First-principles data

At the SevenNet-l3i5 (machine-learned potential) level, Al3As2P (C2/m) shows a cell volume per atom of 17.7 Å^3/atom. According to hybrid DFT (HSE06), the Cl_O defect in Br4MoO (I4) (1/5 substitution) has a calculated largest gap near E_F of 0.496 eV, a calculated energy gap between occupied and unoccupied states of 0.140 eV, a total spin magnetic moment of the cell of 1 μB and a highest spin moment of any atom of 0.729 μB.